First-principles data

compound & space group & theory & remark & MnB$_2$–WB$_2$ mixing energy (R-3m endmembers as reference) [meV atom⁻¹] \\
\hline
B8 Mn1 W3 & Pm & r²SCAN-L & doubtful: it includes the strain energy of another functional's geometry & 10.06 \\